compound, method, remark, activation barrier with respect to the separately adsorbed reactants [eV]
reaction of adsorbed cyclo[C(CHCH3)CHCHCHCHCH] with adsorbed O to adsorbed cyclo[C(CHCH2)CHCHCHCHCH] and OH on Ru(10-11), r2SCAN+rVV10//rev-vdW-DF2, the same calculation in rev-vdW-DF2 missed its lab check, 1.30
reaction CHCHCHCHCHC* + O* → CCHCHCHCHC* + OH* on the Rh(111) surface, optB88-vdW//rev-vdW-DF2, the same calculation in rev-vdW-DF2 missed its lab check, 1.39